First-principles data

Cs$_{3}$LuF$_{6}$ (#225), with the lattice vectors of Cs$_{3}$ScF$_{6}$ by PBE0 -> theoretical band gap E$_{g}$ 8.42 eV
rutile-type iridium oxide by hybrid DFT (HSE06) -> theoretical band gap E$_{g}$ 0.00 eV; vs measured: band gap = 0 eV (rutile, metallic, no gap)
Sc$_{6}$TeSe (#38) by hybrid DFT (HSE06) -> theoretical band gap E$_{g}$ 0.00 eV
Mn2IrRh2PtAl2 (P-4m2), P-4m2 order with 33% unlike pairs by HSEsol -> theoretical band gap E$_{g}$ 0.00 eV
CoSc$_{2}$O (#166), uniaxially strained by -2% along [0001] by hybrid DFT (HSE06) -> theoretical band gap E$_{g}$ 0.00 eV
Ga$_{2}$Al$_{2}$NP$_{3}$ (#8), +2% biaxial strain parallel to (100), zero out-of-plane strain by DFT (PBEsol) -> theoretical band gap E$_{g}$ 0.40 eV
Ni2Cu2Al3 (I4mm), +2.4% biaxial strain in the (001) plane, other dimensions held by rev-vdW-DF2 -> theoretical band gap E$_{g}$ 0.00 eV
Pb$_{3}$H$_{4}$Br$_{2}$ (#164) by CAM-B3LYP -> theoretical band gap E$_{g}$ 2.90 eV
La4PSbAs2 (Cmmm) by DFT (PBEsol) -> theoretical band gap E$_{g}$ 0.00 eV
HfPt3Se5Te3 (P3m1) by SCAN+rVV10 -> theoretical band gap E$_{g}$ 0.00 eV
Ti$_{7}$Bi (#139), +3% biaxial strain parallel to (110), zero out-of-plane strain by DFT (LDA) -> theoretical band gap E$_{g}$ 0.00 eV
W$_{4}$SiC (#124) by DFT (r2SCAN) -> theoretical band gap E$_{g}$ 0.00 eV